Simulation summary

## MgZnSe2 (Pmn21)
HSE06 results
calculated least direct gap: 2.98 eV
calculated band gap with spin-orbit coupling: 2.86 eV

## Si₂O₃S₂ (C2/c)
HSE06 results
calculated least direct gap: 3.12 eV

## Cs2GeAs2 (Ibam)
HSE06 results
calculated least direct gap: 1.92 eV
calculated band gap with spin-orbit coupling: 1.62 eV

## TiGe2O6 (C2)
HSE06 results
calculated least direct gap: 6.18 eV
calculated band gap with spin-orbit coupling: 6.12 eV
density: 3.38 g/cm³
energy above competing phases: 28 meV/atom

## YInS2 (C2/m)
HSE06 results
calculated least direct gap: 1.36 eV

## Rb₄AsBr₃ (P2₁)
HSE06 results
calculated least direct gap: 1.30 eV

## silver metaborate (Cc)
HSE06 results
calculated least direct gap: 2.83 eV
calculated band gap with spin-orbit coupling: 2.76 eV

## ZnGa₂P₄H₄ (I4̄)
HSEsol results
calculated least direct gap: 3.23 eV
density: 3.14 g/cm³
energy above competing phases: 25 meV/atom

## KNaSrTaO₄F (P2₁/c)
HSE06 results
calculated least direct gap: 5.65 eV

## TeSeO₄ (P2₁)
r²SCAN+rVV10 results
calculated least direct gap: 3.58 eV

## calcium ferrite-type CaAl₂O₄
PBE0 results
calculated least direct gap: 7.52 eV
density: 4.00 g/cm³
energy above competing phases: 43 meV/atom
experimental value: CaAl2O4 (monoclinic, P21/c): density = 2.98 g/cm³ (298 K)

## AcInO₃ (Pnma)
HSE06 results
calculated least direct gap: 3.97 eV
calculated band gap with spin-orbit coupling: 3.97 eV
density: 8.85 g/cm³
energy above competing phases: -42 meV/atom

## HgMo₂Te₄ (R3̄m)
HSE06+D3 results
calculated least direct gap: 1.71 eV
calculated band gap with spin-orbit coupling: 1.02 eV
density: 8.96 g/cm³
energy above competing phases: 25 meV/atom

## GdYSc₃GaO₆(O₂)₃ (P1)
HSE06 results
calculated least direct gap: 5.22 eV

## NaMoAs (P6₃/m)
HSE06 results
calculated least direct gap: 0.31 eV

## Lu₂OF₄ (P4₂/m)
HSE06 results
calculated least direct gap: 6.86 eV